* oxygen vacancy with 2 incorporated hydrogen atoms near the interface of amorphous Al₂O₃ on amorphous In₃GaZn₂O₈, distance from interface 2 into the amorphous Al₂O₃: 0.4 Å: DFT-r2SCAN (remark: one site in one model; the passivant doesn't stay bonded at the defect; the defect moves or rebonds away from this site; includes a wider rearrangement of the stack; its depth differs with its charge; the same calculation in HSE06 missed its lab check) defect level (+4/+2) above EV of a-In₃GaZn₂O₈ 1.15 eV
* bare ruthenium(0001), reaction Hf(NMe2)4 → C8H23HfN4* + H* (by C-H scission; Hf(NMe2)4 = tetrakis(dimethylamido)hafnium) at a full inhibitor layer of butylphosphonic acid (bound by BuPO3H2 → PC4H10O3* + ½ H2; 5.7 per nm²), 10 Pa gas pressure, 1.57 nm² cell: transition-state theory on optB88-vdW//r²SCAN+rVV10 (remark: not checked against measurements; a surface atom is drawn up, over an unknown barrier; from a constrained structure, not a true saddle; its electronic state is in doubt; the reference layer relaxed to a lower form; with estimated vibrations) log10 of the forward rate constant from the adsorbed state (s⁻¹) at 250 °C -72.3